At the RPBE on r2SCAN geometries level, vacancy-mediated Ag diffusion in orthorhombic iridium monosilicide (space group Pnma, no. 62) (on Si's site, paired with a vacancy of Si, axes b < a < c) (remark: the same calculation in r2SCAN missed its lab check) shows a Q at fixed vacancy concentration of 0.52 eV.
At the DFT-r2SCAN level, Na migration by the vacancy mechanism in TaN (space group P-6m2) (on Ta's site, paired with a vacancy of Ta) (remark: this method missed its lab check; a structure wasn't relaxed in its final electronic state) shows a Q at fixed vacancy concentration of 2.37 eV.
At the RPBE on r2SCAN geometries level, vacancy-mediated Na diffusion in hexagonal hafnium diboride (space group P6/mmm, no. 191) (on Hf's site, paired with a vacancy of Hf) (remark: the same calculation in r2SCAN missed its lab check; may not be converged with the cell's size) shows a Q at fixed vacancy concentration of 5.75 eV.
According to DFT-r2SCAN, vacancy-mediated Rh diffusion in cubic AlIr (space group Pm-3m, no. 221) (on Al's site, paired with a vacancy of Al) (remark: this method missed its lab check; the ideal crystal is unstable in this method; may not be converged with the cell's size; an upper bound) has a Q at fixed vacancy concentration of 2.46 eV.
At the optB86b-vdW on r2SCAN geometries level, Zr migration by the vacancy mechanism in Ru2Al3 (space group I4/mmm) (starting from Zr on Ru's site and a vacancy of Ru, whose lowest pair has Zr moved to Al's site) (remark: the same calculation in r2SCAN missed its lab check) shows a Q at fixed vacancy concentration of 2.67 eV.
At the DFT-r2SCAN level, vacancy-mediated Nb diffusion in trigonal Al3Ni2 (space group P-3m1, no. 164) (on Al's site, paired with a vacancy of Al) (remark: this method missed its lab check; a structure wasn't relaxed in its final electronic state; an upper bound) shows a Q at fixed vacancy concentration of 0.59 eV.
At the optB86b-vdW on r2SCAN geometries level, In migration by the vacancy mechanism in NiAl (space group Pm-3m) (starting from In on Ni's site and a vacancy of Ni, whose lowest pair has In moved to Al's site) (remark: the same calculation in r2SCAN missed its lab check; an upper bound) shows a Q at fixed vacancy concentration of 2.13 eV.
According to DFT-r2SCAN, vacancy-mediated Os diffusion in cubic rhodium aluminide (space group Pm-3m, no. 221) (starting from Os on Al's site and a vacancy of Al, whose lowest pair has Os moved to Rh's site) (remark: this method missed its lab check; an upper bound) has a Q at fixed vacancy concentration of 1.92 eV.
According to optB86b-vdW on r2SCAN geometries, vacancy-mediated Pt diffusion in cubic AlSc (space group Pm-3m, no. 221) (on Al's site, paired with a vacancy of Al) (remark: the same calculation in r2SCAN missed its lab check; the whole cell distorts, so it may depend on the cell's size; an upper bound) has a Q at fixed vacancy concentration of 2.24 eV.
According to PBEsol on r2SCAN geometries, vacancy-mediated Bi diffusion in orthorhombic dimolybdenum carbide (space group Pbcn, no. 60) (on Mo's site, paired with a vacancy of Mo, axes a < c < b) (remark: the same calculation in r2SCAN missed its lab check) has a Q at fixed vacancy concentration of 2.12 eV.
According to optB86b-vdW on r2SCAN geometries, vacancy-mediated Os diffusion in cubic ruthenium monosilicide (space group Pm-3m, no. 221) (starting from Os on Si's site and a vacancy of Si, whose lowest pair has Os moved to Ru's site) (remark: the same calculation in r2SCAN missed its lab check; may not be converged with the cell's size) has a Q at fixed vacancy concentration of 1.12 eV.
At the RPBE on r2SCAN geometries level, vacancy-mediated Fe diffusion in hexagonal tantalum disilicide (space group P6222, no. 180) (on Ta's site, paired with a vacancy of Ta) (remark: the same calculation in r2SCAN missed its lab check; an upper bound; a lower path may be missing) shows a Q at fixed vacancy concentration of 4.96 eV.
At the DFT-r2SCAN level, vacancy-mediated Fe diffusion in tetragonal dititanium nitride (space group P42/mnm, no. 136) (on Ti's site, paired with a vacancy of Ti) (remark: this method missed its lab check) shows a Q at fixed vacancy concentration of 2.00 eV.
According to PBEsol on r2SCAN geometries, vacancy-mediated Cd diffusion in hexagonal vanadium mononitride (space group P-6m2, no. 187) (on N's site, paired with a vacancy of N) (remark: the same calculation in r2SCAN missed its lab check; a structure wasn't relaxed in its final electronic state; an upper bound) has a Q at fixed vacancy concentration of 2.29 eV.
According to RPBE on r2SCAN geometries, vacancy-mediated Ca diffusion in trigonal tantalum hemicarbide (space group P-3m1, no. 164) (on Ta's site, paired with a vacancy of Ta) (remark: the same calculation in r2SCAN missed its lab check) has a Q at fixed vacancy concentration of 2.75 eV.
At the optB86b-vdW on r2SCAN geometries level, vacancy-mediated Na diffusion in cubic AlOs (space group Pm-3m, no. 221) (on Al's site, paired with a vacancy of Al) (remark: the same calculation in r2SCAN missed its lab check; a lower, disordered structure isn't counted) shows a Q at fixed vacancy concentration of 2.74 eV.
At the DFT-r2SCAN level, vacancy-mediated Rh diffusion in cubic titanium monocarbide (space group Fm-3m, no. 225) (on C's site, paired with a vacancy of C) (remark: this method missed its lab check) shows a Q at fixed vacancy concentration of 2.16 eV.
According to PBEsol on r2SCAN geometries, vacancy-mediated vanadium diffusion in hexagonal niobium disilicide (space group P6222, no. 180) (on Nb's site, paired with a vacancy of Nb) (remark: the same calculation in r2SCAN missed its lab check; an upper bound) has a Q at fixed vacancy concentration of 4.87 eV.
At the RPBE on r2SCAN geometries level, Re migration by the vacancy mechanism in NbN (space group P-6m2) (on Nb's site, paired with a vacancy of Nb) (remark: the same calculation in r2SCAN missed its lab check) shows a Q at fixed vacancy concentration of 2.86 eV.
According to RPBE on r2SCAN geometries, vacancy-mediated Mg diffusion in tetragonal N3Nb4 (space group I4/mmm, no. 139) (on Nb's site, paired with a vacancy of Nb) (remark: the same calculation in r2SCAN missed its lab check) has a Q at fixed vacancy concentration of 3.28 eV.
According to optB86b-vdW on r2SCAN geometries, vacancy-mediated Mn diffusion in cubic platinum dialuminide (space group Fm-3m, no. 225) (on Al's site, paired with a vacancy of Al) (remark: the same calculation in r2SCAN missed its lab check) has a Q at fixed vacancy concentration of 0.90 eV.
According to optB86b-vdW on r2SCAN geometries, vacancy-mediated Re diffusion in cubic ruthenium aluminide (space group Pm-3m, no. 221) (on Al's site, paired with a vacancy of Al) (remark: the same calculation in r2SCAN missed its lab check; the vacancy wasn't relaxed in its final electronic state) has a Q at fixed vacancy concentration of 4.34 eV.
At the DFT-r2SCAN level, vacancy-mediated Os diffusion on the Ti sublattice in tetragonal CNTi2 (space group I41/amd, no. 141) (an ordered alloy) (remark: this method missed its lab check) shows a Q at fixed vacancy concentration of 3.81 eV.
At the optB86b-vdW on r2SCAN geometries level, vacancy-mediated vanadium diffusion in hexagonal zirconium diboride (space group P6/mmm, no. 191) (on Zr's site, paired with a vacancy of Zr) (remark: the same calculation in r2SCAN missed its lab check; may not be converged with the cell's size) shows a Q at fixed vacancy concentration of 5.20 eV.